| Formula | Symmetry | Method | Result |
|---|---|---|---|
| YbLuGa4 | #51 | DFT (r2SCAN) | density ρ 8.91 g/cm3; decomposition energy (negative if stable) 25 meV/atom; cohesive energy of the solid 3.58 eV per atom; DOS(E_F) 0.54 per eV per atom |
| NpPd2 | #227 | DFT (PBE) | density ρ 13.23 g/cm3; cohesive energy of the solid 4.53 eV per atom; DOS(E_F) 2.587 per eV per atom |
| Rb3FeO4 | #42 | r2SCAN+U | density ρ 3.98 g/cm3; decomposition energy (negative if stable) 32 meV/atom |
| NaNb2O4 | #25 | DFT (r2SCAN) | density ρ 5.08 g/cm3; decomposition energy (negative if stable) 92 meV/atom; cohesive energy of the solid 6.16 eV per atom; DOS(E_F) 0.28 per eV per atom |
| Na3Bi3V2O10 | #38 | r2SCAN+U | density ρ 5.35 g/cm3; decomposition energy (negative if stable) 120 meV/atom |
| Co4AlSi3 | R3 | DFT (PBE) | density ρ 6.44 g/cm3; decomposition energy (negative if stable) 18 meV/atom; cohesive energy of the solid 5.23 eV per atom; DOS(E_F) 0.63 per eV per atom |
| Ag2MnTe2 | #9 | DFT (r2SCAN) | density ρ 6.47 g/cm3; cohesive energy of the solid 2.97 eV per atom |
| CsNa2I3 | #71 | r2SCAN+rVV10 | density ρ 3.73 g/cm3; decomposition energy (negative if stable) 37 meV/atom; cohesive energy of the solid 2.78 eV per atom |
| CoCr5O9 | #147 | r2SCAN+U | density ρ 5.39 g/cm3; decomposition energy (negative if stable) 37 meV/atom |
| K6MgBi3 | #194 | DFT (PBEsol) | density ρ 3.68 g/cm3; DOS(E_F) 0.70 per eV per atom |
| EuCo2Si2 | #139 | DFT (PBE) | density ρ 7.03 g/cm3; decomposition energy (negative if stable) -78 meV/atom; cohesive energy of the solid 4.89 eV per atom; DOS(E_F) 0.72 per eV per atom |
| NaNiCrCl6 | P-31c | DFT (PBE) | density ρ 3.08 g/cm3; decomposition energy (negative if stable) 145 meV/atom; cohesive energy of the solid 3.08 eV per atom |